| Crystal | Case | Theory | Remark | Segregation energy from the same sort of site in bulk CoSi2 (negative if bound) (most stable site) [eV] |
|---|---|---|---|---|
| ruthenium substituting for Co at the Σ3 (112)[1-10] symmetric tilt grain boundary in fluorite CoSi2 | 0.96 at/nm² of solute | RPBE | not checked against measurements | -0.87 |